Q: What does DFT (r2SCAN) give for an Ar interstitial (Ar$_{i}$) in HfZrO$_4$ (hafnium zirconate) (Cmmm) (remark: this charge state isn't settled)?
A: The Bader charge of the Ar atom (defect charge -2) is -0.13 e.